a-HfO₂/a-InGa₃Zn₂O₈ stack, In atom (bonded to 5 O at 2.06 to 2.32 Å and 1 N at 2.30 Å; bonded to the added N; 2.0 Å into the amorphous InGa3Zn2O8 from the interface) at an O vacancy with added N (charge +3; spin moment 2 μB; 0.1 Å into the amorphous HfO2 from the interface) in a stack by hybrid DFT (HSE06) (remark: one small model of the interface; includes a wider rearrangement of the stack; atoms move off their sites) => intrinsic-atomic-orbital (IAO) charge of In (ground state) 1.16 e